Within r2SCAN+rVV10, a free-standing HfO₂ slab (parent phase: monoclinic P21/c, orientation: (1̄01), cation layers: 8) (with 3 NH3 taken up on each face per 35 Å² cell) (remark: not checked against measurements) is found to have a mean Bader charge qB of μ_3-O at the surface of -1.31 e, a ⟨M–OH⟩ bond length for surface OH on 1 metal center of 2.04 Å and a ⟨q_Bader⟩ of μ_1-OH at the surface of -0.71 e.